[GGA-PBE] YB2C2 [C2/m], Cl incorporated on the B sublattice, 1 in 12: cell length a = 7.529 Å, lattice parameter b = 7.791 Å, c-axis length = 3.702 Å, average nearest-neighbor distance at the 3-coordinate dopant site = 2.268 Å, atomic volume change ΔΩ/Ω_0 = 6.062 %
[GGA-PBEsol] TiRuO4 [Cmmm]: cell length a = 6.476 Å, lattice parameter b = 6.583 Å, c-axis length = 2.940 Å, crystallographic density D_x = 5.642 g/cm^3, average nearest-neighbor distance ⟨d_NN⟩ = 1.954 Å, minimum atomic pair distance r_min = 1.940 Å
[GGA-PBE] Fe6PtPd [P4/mmm]: cell length a = 5.260 Å, c-axis length = 3.756 Å
[LDA] ordered W0.5Mo0.5Al5 [P312], Pb incorporated on the Al sublattice (site 3 of 5), 1 in 30: cell length a = 4.890 Å, c-axis length = 8.803 Å, average nearest-neighbor distance at the 12-coordinate dopant site = 2.854 Å, atomic volume change ΔΩ/Ω_0 = 2.048 %
[r²SCAN] ordered K1.5Na0.5CrO4 [P-3m1], Rb incorporated on the K sublattice (14-fold site), 1 in 6: cell length a = 5.844 Å, c-axis length = 7.545 Å, average distance from the dopant site to its nearest neighbor = 2.693 Å, atomic volume change ΔΩ/Ω_0 = 1.536 %
[GGA-PBE] ordered Hf0.75Zr0.25O2 [Immm]: cell length a = 6.470 Å, lattice parameter b = 6.883 Å, c-axis length = 6.891 Å, crystallographic density D_x = 8.167 g/cm^3, average nearest-neighbor distance ⟨d_NN⟩ = 2.096 Å, minimum atomic pair distance r_min = 2.092 Å
[GGA-PBEsol] TaP [P-6m2]: cell length a = 3.287 Å, c-axis length = 3.319 Å, crystallographic density D_x = 11.33 g/cm^3, average nearest-neighbor distance ⟨d_NN⟩ = 2.521 Å, minimum atomic pair distance r_min = 2.521 Å; vs experimental value: TaP (tetragonal, I41md): density = 11.15 g/cm³ (theoretical density)
[GGA-PBEsol] Ta4VC5 [R-3m], Mo substituting for Ta (site 2 of 2), 1 in 16 (remark: doubtful: the cells may differ in a second way, such as a distortion that only some of them made, so their differences needn't come from the stated change): cell length a = 3.106 Å, c-axis length = 37.71 Å, average nearest-neighbor distance at the 6-coordinate dopant site = 2.220 Å, atomic volume change ΔΩ/Ω_0 = -0.262 %
[r²SCAN] TiMo3CN3 [P3m1], F incorporated on the C sublattice (next to 3 Mo and 3 Ti), 16.7% F: cell length a = 2.879 Å, c-axis length = 22.59 Å, average nearest-neighbor distance at the 6-coordinate dopant site = 2.309 Å, atomic volume change ΔΩ/Ω_0 = 0.458 %
[rev-vdW-DF2] ordered MoSe1.5Te0.5 [P3m1]: cell length a = 3.360 Å, c-axis length = 13.27 Å
[GGA-PBEsol] Au5Sn [R32], In substituting for Sn, 1 in 4: cell length a = 5.044 Å, c-axis length = 14.53 Å, average nearest-neighbor distance at the 12-coordinate dopant site = 2.924 Å, atomic volume change ΔΩ/Ω_0 = -0.361 %
[GGA-PBEsol] PdPtTe2Se2 [P3m1], S substituting for Se (next to 3 Pt), 25% S: cell length a = 3.887 Å, c-axis length = 9.735 Å, average nearest-neighbor distance at the 3-coordinate dopant site = 2.505 Å, atomic volume change ΔΩ/Ω_0 = -1.819 %
[GGA-PBE] HfNbC2 [P-6m2]: cell length a = 3.210 Å, c-axis length = 5.313 Å, crystallographic density D_x = 10.35 g/cm^3, average nearest-neighbor distance ⟨d_NN⟩ = 2.265 Å, minimum atomic pair distance r_min = 2.249 Å
[GGA-PBE] MgZn2O3 [P3m1], Cu incorporated on the Mg sublattice (site 1 of 2), 1 in 6: cell length a = 3.292 Å, c-axis length = 15.70 Å, average nearest-neighbor distance at the 4-coordinate dopant site = 2.006 Å, atomic volume change ΔΩ/Ω_0 = -0.042 %
[GGA-PBEsol] Al8As7Bi [Pmm2]: cell length a = 4.076 Å, lattice parameter b = 8.160 Å, c-axis length = 11.50 Å
[r²SCAN] SnSi2Ge3 [Pmn21], Sb incorporated on the Ge sublattice (next to 4 Si), 8.33% Sb: cell length a = 4.127 Å, lattice parameter b = 12.31 Å, c-axis length = 5.700 Å, average nearest-neighbor distance at the 4-coordinate dopant site = 2.621 Å, atomic volume change ΔΩ/Ω_0 = 2.636 %
[r²SCAN] ZnAl2S4 [Fd-3m]: cell length a = 10.01 Å; vs experimental value: a = 9.988 Å (α, spinel)
[GGA-PBEsol] ordered Sn0.5Ge0.25Si0.25 [Pmm2], As incorporated on the Sn sublattice (next to 2 Ge and 2 Sn), 25% As: cell length a = 4.193 Å, lattice parameter b = 4.242 Å, c-axis length = 5.997 Å, average nearest-neighbor distance at the 4-coordinate dopant site = 2.605 Å, atomic volume change ΔΩ/Ω_0 = -3.304 %
[rVV10] TiVP2Te6 [C2]: cell length a = 7.273 Å, lattice parameter b = 11.56 Å, c-axis length = 7.397 Å, crystallographic density D_x = 5.291 g/cm^3, average nearest-neighbor distance ⟨d_NN⟩ = 2.547 Å, β (conventional cell) = 110.8 °
[GGA-PBEsol] B2 MgLi [Pm-3m]: cell length a = 3.409 Å, crystallographic density D_x = 1.309 g/cm^3, average nearest-neighbor distance ⟨d_NN⟩ = 2.952 Å, minimum atomic pair distance r_min = 2.952 Å
[GGA-PBEsol] Fe, (111) surface slab, about 12 Å thick: cell length a = 3.947 Å, average nearest-neighbor distance ⟨d_NN⟩ = 2.362 Å, distance between the outermost atomic planes = 11.02 Å
[PBE+D3(BJ)] ordered BiSbSe1.5S1.5 [Cm]: cell length a = 6.955 Å, lattice parameter b = 4.010 Å, c-axis length = 18.71 Å, crystallographic density D_x = 6.378 g/cm^3, average nearest-neighbor distance ⟨d_NN⟩ = 2.783 Å, S–neighbour distance averaged over the 3 closest atoms = 2.703 Å
[GGA-PBE] ordered SnSi1.5Ge0.5C2 [P3m1]: cell length a = 3.441 Å, c-axis length = 14.43 Å
[GGA-PBEsol] wolframite-type MnMoO4, vanadium incorporated on the Mo sublattice, 1 in 4: cell length a = 4.554 Å, lattice parameter b = 5.575 Å, c-axis length = 4.875 Å, average nearest-neighbor distance at the 6-coordinate dopant site = 1.919 Å, atomic volume change ΔΩ/Ω_0 = -4.027 %